Computed values

[DFT (r2SCAN)] Cu₃S₂Se₂V (Cmm2) (remark: doubtful: it includes the strain energy of another functional's geometry): mixing energy relative to Cu₃VSe₄ and Cu₃VS₄ in the P4̄3m structure = -2.364 meV/atom